1. NiAs-type PtSn (#194), temp. 600 K: r2SCAN meta-GGA median heat-carrier MFP 17 nm, v_median of heat-carrying phonons 1.7 km s⁻¹, median lifetime of heat-carrying phonons 7.0 ps
2. tetragonal scheelite bismuth vanadium tetraoxide (#88), electron carriers: HSE06+SOC thermopower S with 1e+18 carriers/cm³ at room temperature -682 uV/K, thermopower S with 1e+19 carriers/cm³ at room temperature -484 uV/K, thermopower S with 1e+20 carriers/cm³ at room temperature -288 uV/K, thermopower S with 1e+21 carriers/cm³ at room temperature -106 uV/K
3. Ag3Sn (I4/mmm): PBEsol+SOC Drude plasma frequency 6.9 eV, Fermi velocity vF (rms) 1.00 ×10⁶ m/s, N_↑(EF) + N_↓(EF) 0.33 per eV per atom, λep 0.37, transport EPC parameter 0.39, phonon energy at which the cumulative transport electron-phonon coupling reaches half its total 9.4 meV
4. NiCu3 (Pm-3m): r2SCAN meta-GGA relative volume increase due to zero-point motion 0.58 % of volume, equilibrium volume at room temperature 11.28 Å3/atom, density ρ at room temperature 9.17 g/cm3, static bulk modulus B0 179 GPa, bulk modulus at 0 K 174 GPa, bulk modulus at room temperature 168 GPa
5. CaCu5-type YFe5: DFT (PBEsol) ρ (I ∥ a) at room temperature 19 uOhm cm, resistivity parallel to c at room temperature 14 uOhm cm
6. Bi2Hg3S2Cl8 (C2/m): r2SCAN+rVV10 vibrational free energy at 50 K 25 meV/atom, vibrational free energy at 100 K 18 meV/atom, vibrational free energy at 200 K -9 meV/atom, vibrational free energy at 298 K -46 meV/atom, vibrational free energy at 600 K -205 meV/atom, vibrational free energy at 1000 K -475 meV/atom
7. Zn2GeSiN4 (#4): r2SCAN meta-GGA formation energy per atom -0.65 eV atom⁻¹
8. Mg(H2PO4)2·4H2O (#2), electron carriers: HSE06+SOC peak thermoelectric power factor per relaxation time at room temperature 3.0 ×10¹⁰ W/(m K² s), peak thermoelectric power factor per relaxation time at 600 K 8.2 ×10¹⁰ W/(m K² s), peak thermoelectric power factor per relaxation time at 900 K 15 ×10¹⁰ W/(m K² s)
9. Pt5PbSi (#123), electron carriers: HSE06+SOC thermopower S with 1e+18 carriers/cm³ at 900 K -1 uV/K, thermopower S with 1e+19 carriers/cm³ at 900 K -1 uV/K, thermopower S with 1e+20 carriers/cm³ at 900 K -2 uV/K, thermopower S with 1e+21 carriers/cm³ at 900 K -14 uV/K
10. Sr2ZrTiO6 (#87): r2SCAN meta-GGA formation energy per atom -3.51 eV atom⁻¹
11. KLiO (Cmce), electrons: HSE06+SOC thermopower S with 1e+18 carriers/cm³ at 600 K -486 uV/K, thermopower S with 1e+19 carriers/cm³ at 600 K -290 uV/K, thermopower S with 1e+20 carriers/cm³ at 600 K -118 uV/K
12. CaRh6As4 (#187): r2SCAN meta-GGA ωp (E ∥ a) 3.1 eV, ωp (E ∥ c) 3.0 eV
13. Sr3Ir4Sn4 (#217): r2SCAN meta-GGA (remark: without LO-TO splitting) maximum zone-center phonon frequency (no LO-TO splitting) 236 cm-1
14. ZrRu3C (#221): r2SCAN+SOC (remark: The undoped crystal's own electrons and holes change the coefficient by 10 μV/K or more up to 10²¹ per cm³ at 300 K, up to 10²¹ at 600 K and up to 10²¹ at 900 K, and the second set's often at heavier doping and lower temperature too. Those values hang on the overlap, and on giving electrons and holes the same relaxation time. r2SCAN can close a real gap. HSE06 gives these bands no gap) intrinsic electrical conductivity divided by the relaxation time at room temperature 350 ×10¹⁸ per Ω m s, intrinsic electrical conductivity divided by the relaxation time at 600 K 360 ×10¹⁸ per Ω m s, intrinsic electrical conductivity divided by the relaxation time at 900 K 360 ×10¹⁸ per Ω m s
15. weberite-type calcium pyroantimonate, electron carriers: HSE06+SOC peak thermoelectric power factor per relaxation time at room temperature 2.4 ×10¹⁰ W/(m K² s), peak thermoelectric power factor per relaxation time at 600 K 6.7 ×10¹⁰ W/(m K² s), peak thermoelectric power factor per relaxation time at 900 K 12 ×10¹⁰ W/(m K² s)
16. Cs2Te3 (#36), electron carriers: r2SCAN+SOC (remark: The undoped crystal's own electrons and holes change the coefficient by 10 μV/K or more up to 10¹⁹ per cm³ at 900 K, and the second set's often at heavier doping and lower temperature too. Those values hang on the gap, and on giving electrons and holes the same relaxation time. r2SCAN usually makes a gap too narrow. HSE06 gives these bands a gap of 1.08 eV) thermopower S with 1e+18 carriers/cm³ at 600 K -536 uV/K, thermopower S with 1e+19 carriers/cm³ at 600 K -348 uV/K, thermopower S with 1e+20 carriers/cm³ at 600 K -164 uV/K, thermopower S with 1e+21 carriers/cm³ at 600 K -44 uV/K